At the r²SCAN+rVV10 and r²SCAN level, ordered CuGaTe1.5S0.5 [C2, No. 5] shows a largest longitudinal e of 0.17 C/m², a largest longitudinal d of 1.7 pC/N, a largest shear d of 2.6 pC/N, a size of hydrostatic d of 1.1 pC/N, a largest longitudinal g of 15.1 mV m/N and a largest thickness coupling k2 of 0.2 %.